First-principles data

Q: What does DFT (r2SCAN) give for iridium-193 Mössbauer spectra of WFe2Ir (I-4m2)?
A: The Ir isomer shift relative to Ir metal is 1.21 mm/s.

Q: What does DFT (r2SCAN) give for iridium-193 Mössbauer spectra of CaIr3Ge2 (P6/mmm)?
A: The Ir isomer shift relative to Ir metal is -0.61 mm/s.

Task: estimate the DFT (r2SCAN) result for iridium-193 Mössbauer spectra of Mn6FeIr (P4/mmm).
Answer: Ir isomer shift relative to Ir metal 0.98 mm/s

Q: What does DFT (r2SCAN) give for the 193Ir Mössbauer spectrum of CaY2Ir2 (P4/mbm)?
A: The Ir isomer shift relative to Ir metal is 2.04 mm/s.

Task: estimate the DFT (r2SCAN) result for iridium-193 Mössbauer spectra of RbPtIrO6 (P312).
Answer: Ir isomer shift relative to Ir metal 0.93 mm/s

Q: What does r2SCAN+rVV10 give for the 193Ir Mössbauer spectrum of BiIrF8 (P21/m)?
A: The Ir isomer shift relative to Ir metal is -0.44 mm/s.

Task: estimate the DFT (r2SCAN) result for iridium-193 Mössbauer spectra of IrB3 (P-6m2).
Answer: Ir isomer shift relative to Ir metal -1.16 mm/s

Task: estimate the DFT (r2SCAN) result for the 193Ir Mössbauer spectrum of AgMgIrF6 (P-31c).
Answer: Ir isomer shift relative to Ir metal -3.10 mm/s

Q: What does DFT (r2SCAN) give for iridium-193 Mössbauer spectra of Ti3NiIr2Al3 (P-62m)?
A: The Ir isomer shift relative to Ir metal is 1.48 mm/s.

Task: estimate the DFT (r2SCAN) result for the 193Ir Mössbauer spectrum of Sc3IrPd2 (P4/mmm).
Answer: Ir isomer shift relative to Ir metal 1.31 mm/s

Q: What does DFT (r2SCAN) give for iridium-193 Mössbauer spectra of NiIr (P-6m2)?
A: The Ir isomer shift relative to Ir metal is 0.62 mm/s.

Task: estimate the DFT (r2SCAN) result for the 193Ir Mössbauer spectrum of Ir2AlB2 (I4/mmm).
Answer: Ir isomer shift relative to Ir metal 0.22 mm/s

Task: estimate the DFT (r2SCAN) result for the 193Ir Mössbauer spectrum of NiIrCuGa (Pmmm).
Answer: Ir isomer shift relative to Ir metal -0.37 mm/s

Q: What does DFT (r2SCAN) give for the 193Ir Mössbauer spectrum of ZrTaNbIr (F-43m)?
A: The Ir isomer shift relative to Ir metal is 1.29 mm/s and the quadrupole splitting (QS) at the Ir site is 0.00 mm/s.

Task: estimate the DFT (r2SCAN) result for iridium-193 Mössbauer spectra of HfIrPtZn (F-43m).
Answer: Ir isomer shift relative to Ir metal 0.59 mm/s and quadrupole splitting (QS) at the Ir site 0.00 mm/s

Q: What does DFT (r2SCAN) give for the 193Ir Mössbauer spectrum of LaIrAuGe2 (P4/nmm)?
A: The Ir isomer shift relative to Ir metal is 0.50 mm/s.

Q: What does DFT (r2SCAN) give for iridium-193 Mössbauer spectra of Y6IrSn2 (P-62m)?
A: The Ir isomer shift relative to Ir metal is 2.14 mm/s.

Q: What does r2SCAN+rVV10 give for the 193Ir Mössbauer spectrum of Sr8IrAg2 (C2/m)?
A: The Ir isomer shift relative to Ir metal is 3.14 mm/s.

Task: estimate the DFT (r2SCAN) result for iridium-193 Mössbauer spectra of Ce3Ir2B2N3 (I4/mmm).
Answer: Ir isomer shift relative to Ir metal 0.82 mm/s

Q: What does DFT (r2SCAN) give for iridium-193 Mössbauer spectra of CaRuIrP2 (I-4m2)?
A: The Ir isomer shift relative to Ir metal is -0.54 mm/s.

Task: estimate the DFT (r2SCAN) result for iridium-193 Mössbauer spectra of CeIr2B2 (Fddd).
Answer: Ir isomer shift relative to Ir metal 1.03 mm/s

Q: What does DFT (r2SCAN) give for iridium-193 Mössbauer spectra of CrRh6Ir2 (C2/m)?
A: The Ir isomer shift relative to Ir metal is 0.85 mm/s.

Q: What does DFT (r2SCAN) give for iridium-193 Mössbauer spectra of Ni15IrGe4 (P4/mmm)?
A: The Ir isomer shift relative to Ir metal is 0.98 mm/s.

Task: estimate the DFT (r2SCAN) result for the 193Ir Mössbauer spectrum of Y2Ru3IrGe4 (P-4m2).
Answer: Ir isomer shift relative to Ir metal -0.50 mm/s